First-principles data

GaN(10$\bar{1}$0) contacted by Ni$_{3}$Si by r2SCAN => interfacial energy 1.97 J m-2
4H-SiC(0001) contacted by ErPt$_{2}$ by r2SCAN => interfacial energy 1.25 J m-2
H-terminated diamond(110) contacted by TiTe by r2SCAN => interfacial energy -0.36 J m-2
6H-SiC(0001) contacted by CoSi by r2SCAN => interfacial energy 2.10 J m-2
β-Ga$_{2}$O$_{3}$(010) contacted by HfH$_{2}$ by r2SCAN => interfacial energy -2.17 J m-2
H-terminated diamond(111) contacted by TaPt$_{2}$ by r2SCAN => interfacial energy 1.00 J m-2
6H-SiC(000$\bar{1}$) contacted by Ta$_{3}$Sb by r2SCAN => interfacial energy 1.98 J m-2
ZnO(10$\bar{1}$0) contacted by ScPt by r2SCAN => interfacial energy -2.17 J m-2
GaAs(110) contacted by ScAg by r2SCAN => interfacial energy -0.94 J m-2
Si(111) contacted by TaSi$_{2}$, with Ge segregation by r2SCAN => interfacial energy 1.81 J m-2
Si(111) contacted by YIr by r2SCAN => interfacial energy -0.52 J m-2
AlAs(001) contacted by HfSi by r2SCAN => interfacial energy 1.17 J m-2